DFT results

compound	space group	method	remark	result
Sr3SeTe2	P-3m1	GGA-PBEsol	-	reciprocal of the direction-averaged inverse hole effective mass 0.364 m_e; polycrystalline shear modulus in the Voigt-Reuss-Hill approximation 23.96 GPa; Hill-averaged Young's modulus 59.55 GPa; elastic stiffness c11 68.29 GPa; elastic stiffness c12 19.93 GPa
MgLi2TiSe4	I-4	r²SCAN	-	reciprocal of the direction-averaged inverse hole effective mass 1.222 m_e; maximum zone-centre vibrational frequency of the computational cell 349.2 cm⁻¹
NaRa2O6Br	Fm-3m	HSE	doubtful	reciprocal of the direction-averaged inverse hole effective mass 2.926 m_e
MgAl2SeS2Te	P1	TASK	doubtful	reciprocal of the direction-averaged inverse hole effective mass 1.123 m_e
ordered ZnGe0.5Si0.5P2	I-4	r²SCAN+D3(BJ)-ATM	-	reciprocal of the direction-averaged inverse hole effective mass 0.295 m_e
Rb2GaF5	P4/mmm	HSE	doubtful	reciprocal of the direction-averaged inverse hole effective mass 5.517 m_e
Cs5H4F	R-3m	OFR2	-	reciprocal of the direction-averaged inverse hole effective mass 1.137 m_e
Ba6S5Te	C2/m	r²SCAN	-	reciprocal of the direction-averaged inverse hole effective mass 0.739 m_e
KCdP	P6_3/mmc	PBEsol+D3(BJ)	-	reciprocal of the direction-averaged inverse hole effective mass 0.109 m_e; polycrystalline shear modulus in the Voigt-Reuss-Hill approximation 25.77 GPa; Hill-averaged Young's modulus 62.84 GPa; elastic stiffness c11 115.2 GPa; elastic stiffness c12 43.18 GPa
half-Heusler TiIrSb	-	GGA-PBEsol	-	reciprocal of the direction-averaged inverse hole effective mass 0.576 m_e; polycrystalline shear modulus in the Voigt-Reuss-Hill approximation 67.96 GPa; Hill-averaged Young's modulus 180.3 GPa; elastic stiffness c11 254.5 GPa; elastic stiffness c12 132.9 GPa
ordered SrHf0.5Zr0.5O3	Pm	GGA-PBEsol	doubtful	reciprocal of the direction-averaged inverse hole effective mass 3.019 m_e
Li4HF3	Pm-3m	DFT-LDA	-	reciprocal of the direction-averaged inverse hole effective mass 1.899 m_e; polycrystalline shear modulus in the Voigt-Reuss-Hill approximation 61.80 GPa; Hill-averaged Young's modulus 146.3 GPa; elastic stiffness c11 151.3 GPa; elastic stiffness c12 39.98 GPa
Ca2CdSeO6	R-3	HSE	doubtful	reciprocal of the direction-averaged inverse hole effective mass 2.369 m_e
Na2Li2CaP2	R-3m	HSE	doubtful	reciprocal of the direction-averaged inverse hole effective mass 0.426 m_e
Cs2ScBiTe4	P2/m	HSE	doubtful	reciprocal of the direction-averaged inverse hole effective mass 0.340 m_e
ordered KGa0.5In0.5O2	P2/m	GGA-PBEsol	doubtful	reciprocal of the direction-averaged inverse hole effective mass 1.339 m_e